Calculated properties

We ran r²SCAN on the Sr-Mg-Ga compound Sr₄Mg₃Ga₂ (C2/m, No. 12) and found that its shortest Mg–Ga bond length is 2.88 Å and its shortest Sr–Ga bond length is 3.30 Å.

When the scandium phosphide Sc₃P (Cmcm, No. 63) is calculated with r²SCAN, the shortest Sc–P bond length is 2.70 Å.

We ran r²SCAN on the La-Pd-Pt-Sn compound La₂Pd₃PtSn₄ (P4̄m2, No. 115) and found that its shortest Pd–Sn bond length is 2.61 Å, its shortest Pt–Sn bond length is 2.67 Å and its shortest La–Pd bond length is 3.46 Å.

When the chromium rhodium sulfide CrRh₃S₄ (P4̄3m, No. 215) is calculated with r²SCAN, the shortest Cr–S bond length is 2.17 Å and the shortest Rh–S bond length is 2.30 Å.

We ran r2SCAN+rVV10 on Ba₃Te₂Se (Immm, No. 71) and found that its shortest Ba–Se bond length is 3.34 Å and its shortest Ba–Te bond length is 3.45 Å.

When the Ir-Ta-Ga compound Ir₂TaGa (P4/mmm, No. 123) is calculated with r²SCAN, the shortest Ir–Ga bond length is 2.62 Å and the shortest Ir–Ta bond length is 2.79 Å.

When the Sr-Co-Ga compound Sr₂CoGa₃ (P6₃/mmc, No. 194) is calculated with r²SCAN, the shortest Co–Ga bond length is 2.62 Å and the shortest Sr–Ga bond length is 3.19 Å.

We ran r²SCAN on TiPd2Zn3 (P4mm) and found that its shortest Pd–Zn bond length is 2.64 Å, its first-neighbor distance r(Zn–Zn) is 2.65 Å and its shortest Ti–Pd bond length is 2.67 Å.

We ran r²SCAN on the calcium nickel zinc arsenide Ca₂Ni₃ZnAs₄ (P4̄m2, No. 115) and found that its shortest Ni–As bond length is 2.35 Å, its shortest Zn–As bond length is 2.51 Å and its shortest Ca–As bond length is 3.14 Å.

When the Cr-Ni-Pd compound CrNi₅Pd₂ (I4/mmm, No. 139) is calculated with r²SCAN, the shortest Cr–Ni bond length is 2.48 Å, the first-neighbor distance r(Ni–Ni) is 2.48 Å and the first-neighbor distance r(Pd–Pd) is 2.58 Å.

We ran r2SCAN+rVV10 on C₅H₄CuNS (C2/c, No. 15) and found that its shortest H–C bond length is 1.08 Å, its shortest N–C bond length is 1.35 Å, its first-neighbor distance r(C–C) is 1.38 Å, its shortest C–S bond length is 1.74 Å and its shortest N–Cu bond length is 1.97 Å.

We ran r²SCAN on the K-Sr-Sn compound K₁₀SrSn₁₂ (I4̄3m, No. 217) and found that its first-neighbor distance r(Sn–Sn) is 2.93 Å, its shortest Sr–Sn bond length is 3.50 Å and its shortest K–Sn bond length is 3.65 Å.